r2SCAN molecular dynamics run on partially Cl-substituted H–Si(111), one H per top Si atom before 5.2 H→Cl exchanges per nm², one impact of a neutral 50 eV Ar atom, incident along the normal, aimed at a point 0.1 Å from the highest Si atom, on a line that passes 0.10 Å from H 1.5 Å above the top and 0.10 Å from Si at the top, slab at 0 K, at the moment of the greatest force on the projectile (remark: one trajectory, not a mean) finished: force on the projectile = 28.1 eV/Å, distance from the projectile to the nearest H atom = 1.12 Å, depth of the projectile (below the host's highest atom, negative above it) = -1.98 Å, kinetic energy of the projectile = 32.85 eV